{"compound": "α-cristobalite SiO2(101) slab bearing 4.9 single silanols (≡Si-OH) per square nanometer of surface", "system": "band of the torsion of OH bonded to Si (one mode per cell) at the reacting site before the step O-HfI3* + NH3 → O-HfI2(NH2)* + HI (earlier: HfI4 binds at O-H and loses I as HI), lateral cell size 1.6 nm²", "method": "DFT (PBEsol)", "remark": "not checked against measurements", "infrared intensity (per cell, field normal to the surface) [km/mol]": 0.3}